Simulation summary

Crystal & Space group & System & Functional & Electron work function [eV] \\
\hline
TaAl & P63/mmc & (10-10) surface, 12.6 Å film & HISS & 4.44 \\
trigonal GaZn$_{2}$Au$_{2}$Sc(11$\bar{2}$0) surface & P$\bar{3}$m1 & 8.9 Å film & r²SCAN+SOC & 4.29 \\
RhAu4 & I4/m & (101) surface, 10.2 Å film & r²SCAN+SOC & 5.31 \\
La5Ag4Cu & P4/mmm & (101) surface, 14.5 Å film & r2SCAN meta-GGA & 3.15 \\